DFT results

Calculations on UPb2K3S6 (C2/m) with r²SCAN+rVV10 yield a magnetisation of 0.036 T.
With DFT (r2SCAN), we obtain for AuSrGe (P63/mmc) a magnetisation of 0.042 T and a spin polarisation at Fermi level of -48 %.